## amorphous HfO2 surface bearing 6.7 OH groups per nm², reaction O-H* + HfCp(NMe2)3 → O-Hf(C5H5)(NMe2)2* + HNMe2 (HfCp(NMe2)3 = (cyclopentadienyl)tris(dimethylamido)hafnium) at a full inhibitor layer of pyrrole (bound by pyrrole + OH* → C4H4N* + H2O; 3.3 per nm²), less one molecule per cell,, 1.19 nm² cell
r2SCAN+rVV10 results
remark: an unconfirmed saddle; one patch of a glass that a learned potential made
length of the reacting H–N bond in the transition-state structure: 1.33 Å
length of the reacting Hf–O bond in the transition-state structure: 2.22 Å
length of the reacting O–H bond in the transition-state structure: 1.16 Å
length of the reacting Hf–N bond in the transition-state structure: 2.43 Å

## a-Si3N4 with an areal density of 4.3 per nm² for NH2 and 4.3 per nm² for NH, reaction N-H* + Hf(NMe2)4 → N-Hf(NMe2)3* + HNMe2 (Hf(NMe2)4 = tetrakis(dimethylamido)hafnium) at a full inhibitor layer of hexafluoroacetylacetone (enol) (bound by Hhfac + NH2* → C5HO2F6* + NH3; 1.7 per nm²), less one molecule per cell,, 1.16 nm² cell
r2SCAN+rVV10 results
remark: one patch of a glass that a learned potential made; the slab has a lower form
transition-state H-N distance of the reacting pairs, shorter of the two: 1.26 Å
larger reactive H-N separation at the transition state: 1.36 Å
transition-state Hf-N distance of the reacting pairs, shorter of the two: 2.23 Å
larger reactive Hf-N separation at the transition state: 2.44 Å

## amorphous Al2O3 with 7.2 OH per nm², reaction O-H* + Mo(NMe2)4 → O-Mo(NMe2)3* + HNMe2 (Mo(NMe2)4 = tetrakis(dimethylamido)molybdenum) at a full inhibitor layer of acetylacetone (enol) (bound by Hacac + OH* → C5H7O2* + H2O; 3.6 per nm²), 1.11 nm² cell
r2SCAN+rVV10 results
remark: a surface atom is drawn up, over an unknown barrier; an unconfirmed saddle; one patch of a glass that a learned potential made; the slab has a lower form
length of the reacting H–N bond in the transition-state structure: 1.36 Å
length of the reacting Mo–O bond in the transition-state structure: 2.17 Å
length of the reacting O–H bond in the transition-state structure: 1.14 Å
length of the reacting Mo–N bond in the transition-state structure: 2.27 Å

## amorphous SiO2 surface bearing 4.1 OH groups per nm², reaction O-H* + Zr(NMe2)4 → O-Zr(NMe2)3* + HNMe2 (Zr(NMe2)4 = tetrakis(dimethylamido)zirconium) at a full inhibitor layer of bis(dimethylamino)dimethylsilane (bound by SiMe2(NMe2)2 + H* → SiC4H12N* + C2H7N; 2.1 per nm²), 1.45 nm² cell
r2SCAN+rVV10 results
remark: one patch of a glass that a learned potential made; the slab has a lower form
length of the reacting H–N bond in the transition-state structure: 1.47 Å
length of the reacting Zr–O bond in the transition-state structure: 2.91 Å
length of the reacting O–H bond in the transition-state structure: 1.08 Å
length of the reacting Zr–N bond in the transition-state structure: 2.16 Å

## hydroxylated monoclinic ZrO2(-111), with 4.5 bridging OH per nm², reaction O-H* + Zr(NMe2)4 → O-Zr(NMe2)3* + HNMe2 (Zr(NMe2)4 = tetrakis(dimethylamido)zirconium) at a full inhibitor layer of acetic acid (bound by AcOH + OH* → C2H3O2* + H2O; 4.5 per nm²), less one molecule per cell,, 1.33 nm² cell
r2SCAN+rVV10 results
remark: an unconfirmed saddle
length of the reacting H–N bond in the transition-state structure: 1.38 Å
length of the reacting Zr–O bond in the transition-state structure: 3.76 Å
length of the reacting O–H bond in the transition-state structure: 1.12 Å
length of the reacting Zr–N bond in the transition-state structure: 2.16 Å

## bare Ru(0001), reaction [C6H17NSi2]H* + Hf(NMe2)4 → [C6H17NSi2]Hf(NMe2)3* + HNMe2 (Hf(NMe2)4 = tetrakis(dimethylamido)hafnium) at a full inhibitor layer of hexamethyldisilazane (bound by SiMe3(NHSiMe3) → Si2C6H18N* + ½ H2; 1.9 per nm²), 1.57 nm² cell
r2SCAN+rVV10 results
remark: other bonds change too
transition-state H-N distance of the reacting pairs, shorter of the two: 1.26 Å
larger reactive H-N separation at the transition state: 1.40 Å
transition-state Hf-N distance of the reacting pairs, shorter of the two: 2.28 Å
larger reactive Hf-N separation at the transition state: 2.42 Å

## amorphous TiO2 surface bearing 4.1 OH groups per nm², reaction O-H* + Ti(NMe2)4 → O-Ti(NMe2)3* + HNMe2 (Ti(NMe2)4 = tetrakis(dimethylamido)titanium) at a full inhibitor layer of aniline (bound by aniline + OH* → C6H6N* + H2O; 2.7 per nm²), 1.46 nm² cell
r2SCAN+rVV10 results
remark: one patch of a glass that a learned potential made
length of the reacting H–N bond in the transition-state structure: 1.45 Å
length of the reacting Ti–O bond in the transition-state structure: 2.48 Å
length of the reacting O–H bond in the transition-state structure: 1.09 Å
length of the reacting Ti–N bond in the transition-state structure: 2.06 Å

## bare TiN(100) slab, reaction RuCp2 → C10H9Ru* + H* (by C-H scission, with the H going to the surface's N; RuCp2 = bis(cyclopentadienyl)ruthenium) at a full inhibitor layer of acetylacetone (enol) (bound by Hacac → C5H7O2* + ½ H2; 3.4 per nm²), less one molecule per cell,, 1.78 nm² cell
r2SCAN+rVV10 results
length of the reacting H–N bond in the transition-state structure: 1.27 Å
length of the reacting C–H bond in the transition-state structure: 1.67 Å
length of the reacting C–Ti bond in the transition-state structure: 2.29 Å

## amorphous WO3 slab with a surface OH density of 4.1 per nm², modeling the native oxide on tungsten, reaction [C4H12NSi]H* + Hf(NMe2)4 → [C4H12NSi]Hf(NMe2)3* + HNMe2 (Hf(NMe2)4 = tetrakis(dimethylamido)hafnium) at a full inhibitor layer of bis(dimethylamino)dimethylsilane (bound by SiMe2(NMe2)2 + 2 H* → SiC4H13N* + C2H7N; 2.0 per nm²), less one molecule per cell,, 1.46 nm² cell
r2SCAN+rVV10 results
remark: one patch of a glass that a learned potential made
transition-state H-N distance of the reacting pairs, shorter of the two: 1.04 Å
larger reactive H-N separation at the transition state: 1.89 Å
transition-state Hf-N distance of the reacting pairs, shorter of the two: 2.25 Å
larger reactive Hf-N separation at the transition state: 3.55 Å